Simulation summary

Formula & Symmetry & System & Functional & ΔE$_{f}$ [eV per atom] & experimental value \\
\hline
ZrRb$_{2}$O$_{3}$ & Cmc2$_{1}$ & - & r2SCAN & -2.67 & - \\
BaLa2Se4 & I-42d & - & r²SCAN+rVV10 & -2.38 & - \\
Y6RuI10 & P-1 & - & r²SCAN+rVV10 & -1.40 & - \\
Mn$_{3}$Mg$_{2}$Si$_{5}$N$_{10}$ & P1 & - & r2SCAN & -1.10 & - \\
CrAs$_{3}$O$_{6}$ & Ima2 & - & r²SCAN+U & -1.55 & - \\
TiZnNa$_{2}$O$_{4}$ & C222$_{1}$ & - & r2SCAN & -2.38 & - \\
AlO(OH) & P21 & - & r²SCAN+rVV10 & -2.33 & AlO(OH) (boehmite, Cmcm): formation enthalpy = -983.57 kJ/mol (298 K) \\
W2CoNiSi2 & C2/m & - & r2SCAN & -0.37 & - \\
FeMnW & Imma & - & r2SCAN & 0.14 & - \\
Ni$_{2}$TiZr$_{3}$ & Fmm2 & - & PBE & -0.30 & - \\
Tl$_{3}$Hg$_{3}$MgNa$_{2}$ & P6$_{3}$/mcm & NSP calculation & r2SCAN & -0.13 & - \\
CoK$_{2}$H$_{6}$ & I4/mmm & - & r2SCAN & -0.16 & - \\